Calculations on decohesion at a (111) layer of iridium atoms substituting for aluminum in Al (space group Fm-3m) (3.63 Ir per nm² or 1 per 4 primitive cells of the plane, neutral cell, cut between atomic planes 2.30 Å apart, with Ir in the crystal before cleaving) with r²SCAN (remark: estimated from the stress that remains) yield an expansion normal to the sheet of -0.14 Å.
Calculations on cleavage fracture along a (111) sheet of H_i defects in Ir (space group Fm-3m) (15.63 H per nm² or 1 per primitive cell of the plane, neutral cell, cut between atomic planes 2.22 Å apart, with H in the crystal before cleaving) with r²SCAN (remark: estimated from the stress that remains) yield an expansion normal to the sheet of 0.32 Å.